First-principles data

| crystal | space group | system | method | remark | substitution energy [eV] |
|---|---|---|---|---|---|
| plutonium(IV) oxide (PuO2) | Fm-3m | fluorine substituting for oxygen, 1 in 16 | r2SCAN | doubtful: it includes the strain energy of another functional's geometry | -0.7 |